Compound & Space group & System & Theory & Remark & Lowest stable charge [e] \\
\hline
α-quartz germanium dioxide & P3$_{1}$21, #152 & pair made of germanium-site phosphorus and the hydrogen interstitial (P$_{\mathrm{Ge}}$–H$_{\mathrm{i}}$) & HSE06 hybrid DFT & the host may rearrange around P_Ge–H_i(0); shallow levels aren't counted & 0 \\